Simulation summary

Calculations on tetragonal aluminum phosphide (P4₂/mnm) (under biaxial strain of +3% in the (100) plane) with HSE yield a calculated minimum vertical band gap of 2.104 eV. Measurements on unstrained AlP (zincblende, F-43m) find a smallest direct gap of 3.63 eV (4 K, optical).
With DFT-LDA, we obtain for Ti2CoSi (F-43m) a V/N of 12.7 Å^3/atom.